Calculations on a neutral vacancy on the Si sublattice (VSi) in zirconium orthosilicate (ZrSiO4) (No. 216) (24-atom simulation cell) with PBEsol yield a total magnetization of the cell of 2 Bohr magnetons and a largest on-site spin moment of 0.529 Bohr magnetons.
With r2SCAN+D3(BJ), we obtain for a neutral Hf vacancy (site 3 of 3) in Hf3TiS8 (P2/m) (24-atom cell) (remark: doubtful: the moment doesn't fit the electron count, so bands are partly filled on this k-mesh) a total magnetization of the cell of 3.778 Bohr magnetons and a largest on-site spin moment of 0.401 Bohr magnetons.
With PBE+U, we obtain for a neutral Cu interstitial defect (Cu_i) in ordered Na0.75Li0.25I (No. 215) (32-atom simulation cell) a total magnetization of the cell of 0.961 Bohr magnetons and a largest on-site spin moment of 0.207 Bohr magnetons.
With PBE, we obtain for a Sn-on-Ga substitution (SnGa) (site 1 of 2) in ordered In0.2Ga0.4Al0.4As (No. 160) (doped with 25% tin) (remark: doubtful) a total magnetization of the cell of 0.361 Bohr magnetons and a largest on-site spin moment of 0.093 Bohr magnetons.
With PBE, we obtain for a neutral vacancy on the Se sublattice (VSe) (site 3 of 3) in ordered W0.25Mo0.75Se0.75Te1.25 (No. 156) (36-atom simulation cell) a total magnetization of the cell of 0.100 Bohr magnetons and a largest on-site spin moment of 0.033 Bohr magnetons.
With PBE, we obtain for a neutral vacancy on the Ga sublattice (VGa) (site 2 of 5) in Ga5AlN6 (No. 8) (36-atom simulation cell) a total magnetization of the cell of 3 Bohr magnetons and a largest on-site spin moment of 0.226 Bohr magnetons.
With PBEsol, we obtain for P substituting for Se in Li3LaCSe (Cm) (1 in 4) (remark: doubtful) a total magnetization of the cell of 0.390 Bohr magnetons and a largest on-site spin moment of 0.113 Bohr magnetons.
Calculations on a Mn-on-Li substitution (MnLi) in Na2LiF3 (No. 164) (on 1 of 4 sublattice sites) with PW91 (remark: doubtful: the moment doesn't fit the electron count, so bands are partly filled on this k-mesh) yield a total magnetization of the cell of 4.375 Bohr magnetons and a largest on-site spin moment of 4.194 Bohr magnetons.
Calculations on a neutral vacancy on the Sr sublattice (VSr) in strontium selenide (SrSe) (No. 225) (32-atom simulation cell) with LDA (remark: doubtful: the moment doesn't fit the electron count, so bands are partly filled on this k-mesh) yield a total magnetization of the cell of 1.18 Bohr magnetons and a largest on-site spin moment of 0.086 Bohr magnetons.
Calculations on Cl substituting for Se (next to 3 Mo) in WMoSe4 (P-6m2) (under -1.6% of biaxial strain in the (0001) plane, 1 in 16) with PBE (remark: doubtful) yield a total magnetization of the cell of 0.000 Bohr magnetons and a largest on-site spin moment of 0.000 Bohr magnetons.
Calculations on a neutral vacancy on the F sublattice (VF) in lithium fluoride (LiF) (No. 225) (54-atom simulation cell) with PBE yield a total magnetization of the cell of 1 Bohr magnetons and a largest on-site spin moment of 0.017 Bohr magnetons.
With r2SCAN, we obtain for a Te-on-Cl substitution (TeCl) in a sheet of YLuCl6 (on 1 of 24 sublattice sites) a total magnetization of the cell of 1 Bohr magnetons and a largest on-site spin moment of 0.522 Bohr magnetons.
With PBE, we obtain for Sb substituting for Se in CdHgSeTe (R3m) (1 in 7) (remark: doubtful) a total magnetization of the cell of 0.239 Bohr magnetons and a largest on-site spin moment of 0.031 Bohr magnetons.
Calculations on a Bi-on-Hf substitution (BiHf) in ordered Hf0.5Zr0.5O2 (No. 115) (doped with 12.5% bismuth) with PBEsol yield a total magnetization of the cell of 1 Bohr magnetons and a largest on-site spin moment of 0.122 Bohr magnetons.
With PBE, we obtain for a neutral vacancy on the N sublattice (VN) (site 3 of 8) in ordered Sn0.5Ge0.5Si2N4 (No. 6) (28-atom simulation cell) (remark: doubtful) a total magnetization of the cell of 0.497 Bohr magnetons and a largest on-site spin moment of 0.060 Bohr magnetons.
Calculations on a neutral vacancy on the Li sublattice (VLi) (site 2 of 2) in lithium orthothioborate (Li3BS3) (No. 62) (28-atom simulation cell) with PBEsol+D3(BJ) (remark: doubtful: the moment doesn't fit the electron count, so bands are partly filled on this k-mesh) yield a total magnetization of the cell of 0.842 Bohr magnetons and a largest on-site spin moment of 0.255 Bohr magnetons.